DD-RSH-CAM gives Ir on the Ga site in cubic AlGa₃P₄ (space group P4̄3m) (alloy with an ordered atomic arrangement) a nearest-neighbour Ir–P distance, charge state -1 of 2.31 Å, an Ir dopant offset from the lattice site at q = -1 of 0.00 Å, a nearest-neighbour Ir–P distance, charge state -2 of 2.28 Å and an Ir dopant offset from the lattice site at q = -2 of 0.19 Å.
r2SCAN on r2SCAN+rVV10 geometries gives an I atom (bonded to Si of the surface; accepting an H bond from O) of reacted HI (split into I (on Si) and H (on Si)) on Si(100)-(2×1) with every dimer capped by one OH and one H, the OH groups aligned on one side of the row (adsorbate coverage of 0.85 per nm²) (remark: the surface is metastable, as it has a lower form; other products may be lower) a ground-state Bader charge of I of -0.53 e, a q_Bader(I) with the core hole (hole charge included) of 0.09 e and a ΔN_Bader of the adsorbate (core-hole state minus ground state, overestimates charge transfer) of 0.38.
LAK on r2SCAN geometries gives AlAs (F-43m) with C on 3.12% of the As sites (6.8×10²⁰ cm⁻³) (periodic array of neutral dopants, at the undoped r2SCAN lattice, no spin-orbit coupling) (remark: the same calculation in HSE06 missed its lab check) a hole optical mass from rigid-band filling of the pure host to the same carrier concentration of 0.568 m_0 and an unscreened plasmon energy of the undoped host at matched hole density in the rigid-band approximation (RBA) of 1.29 eV.
r2SCAN meta-GGA gives an O atom (bonded to 2 Ga and 1 Zn; 3.11 Å from the defect) at an O vacancy holding one H (charge +1; as H on metal; the missing O was bonded to 1 In and 2 Ga; nearest metals Ga at 1.7 Å, In at 2.7 Å, Ga at 2.9 Å, Ga at 3.0 Å and Zn at 3.1 Å) in a-InGaZnO (In:Ga:Zn = 1:2:1) (remark: such values missed their lab check; a learned potential made the glass) a nuclear quadrupole coupling constant C_Q of ¹⁷O of -4.84 MHz and an asymmetry η_Q of the quadrupole coupling tensor of 0.79.
HSE06 on r2SCAN geometries gives an In atom (bonded to 5 O at 2.08 to 2.28 Å) in amorphous In-Ga-Zn oxide (In:Ga:Zn = 5:1:3) (defect-free, quenched sample 5) (remark: such values missed their lab check, which had only other elements; a learned potential made the glass; the sign means little, as η is near 1) a ¹¹⁵In NQCC (C_Q) of -134 MHz.
optB86b-vdW on r2SCAN geometries predicts that vacancy-assisted Ge migration in cubic AlRh (space group Pm3̄m) (substituting for Al, as a complex with a vacant Al site) (remark: not checked against measurements) has a solute–vacancy binding energy (positive = attractive) of 0.37 eV.
HSE06 hybrid DFT predicts that Sc on the Hf site adjacent to Si on the Hf site in monoclinic HfO₂ (space group P2₁/c) (charge 0, spin 1/2, about C1 symmetry, nucleus: O with 1 O at 2.10 Å and 3 Hf at 2.10 to 2.16 Å, 2.1 Å from the atom with the most spin) (remark: a lower, rearranged state exists) has a ¹⁷O principal hyperfine coupling constant (smallest in magnitude) of -3.18 MHz, an intermediate-magnitude principal value of the ¹⁷O hyperfine tensor of -3.72 MHz, a ¹⁷O A-tensor eigenvalue of largest magnitude of -229 MHz and a core contribution to the ¹⁷O Fermi contact term of 64.2 MHz.
r2SCAN meta-GGA predicts that B on the Ga site adjacent to Ca on the Ga site in GaN (charge -1, Cs symmetry, local vibrational mode: the highest of 8 found about its light atoms, mainly a stretch of N-B) (remark: the structure may be metastable in r2SCAN) has a Δω_harm (¹¹B→¹⁰B at defect B) of 33.1 cm^-1 and a harmonic ¹⁴N → ¹⁵N isotope shift for an N atom 1.46 Å from the defect B atom of -12.4 cm^-1.
LAK on r2SCAN geometries predicts that an H atom (neighbours Ga at 1.56 Å (which has 3 O); nearest O at 2.79 and 2.85 Å) at an O vacancy holding one H (charge 0; as H on metal; the missing O was bonded to 3 Ga; nearest metals Ga at 1.9 Å, Ga at 2.1 Å, Ga at 2.3 Å, Ga at 3.1 Å and Ga at 3.1 Å) in amorphous Ga₂O₃ (remark: a learned potential made the glass; this form is never the stable one in HSE06) has a local s spin magnetization inside the PAW sphere of 0.002 electrons.
r2SCAN+rVV10 predicts that the added Ni atom (originally bonded to 3 Ni) carrying 2 Cl and 1 NH3 on Ni(111) with a single adatom (1.30 nm² supercell) (remark: a state may be metastable) has a Bader charge q of the nickel atom of 0.62 e, a total ligand charge by Bader partitioning of -1.02 e, a Ni atom outward displacement of 0.15 Å, a shortest Ni–surface bond length of 2.36 Å and a N_b(Ni–surface), remaining of 3.
r2SCAN+rVV10 with HSE06 band edges predicts that O on Se's site in rhombohedral Bi2Se3 (space group R-3m) (on the 6c site with 3 Bi neighbours at a mean 2.85 Å) (remark: a lower state may be missing; this method missed its lab check) has a sole stable charge state of 0.00 e.
r2SCAN molecular dynamics gives the recoil ejection of TiCl2 from the surface of bare TiN(100) modified by 3:1 Cl-for-N replacement (2.8/nm²) (TiCl₂ (bridging ligands included) given a 11.29 eV kick normal to and out of the surface, 3 Ti-N and 5 Cl-Ti bonds to the surface, Ti lying 2.69 Å below the top atom, 0.71 nm² lateral cell, 0 K, one MD run) a force on TiCl₂ at 376.16 fs (positive back toward the surface) of 0.04 eV/Å.